r²SCAN + harmonic transition-state theory predicts that an O vacancy adjacent to the Si(001)/SiO2 interface in model 2 (1.4 Å into the Si from interface 1, total charge 0, reaction: Si-Si + HF → Si-F + H-Si) (remark: one path at one site in one model; may include a change elsewhere in the stack; only H's modes are counted; no tunnelling; not checked against measurements) has a H/D KIE for the forward step at 125 °C of 5.0, a H/D KIE for the forward step at 400 °C of 2.7, a kinetic isotope effect on the reverse rate constant, kH/kD, at 125 °C of 2.5 and a kinetic isotope effect on the reverse rate constant, kH/kD, at 400 °C of 1.9.
r²SCAN + harmonic transition-state theory predicts that a carbon dangling bond with three silicon back bonds near the interface between SiO2 and the polar surfaces of 4H-SiC (0.8 Å into the 4H-SiC from interface 2, the C face, (000-1), of 4H-SiC against SiO2, total charge -1, reaction: C-H + H in a bond of the channel → bare C + H2) (remark: one path at one site in one model; the bonds that change differ from those named; an end point may not be fully relaxed; a higher saddle may be missing; more than one step, with one saddle converged; the reactants have a lower arrangement; only H's modes are counted, with one too many at the saddle; no tunnelling; the same calculation in HSE06 missed its lab check) has a H/D KIE for the forward step at 125 °C of 0.9 and a H/D KIE for the forward step at 400 °C of 1.0.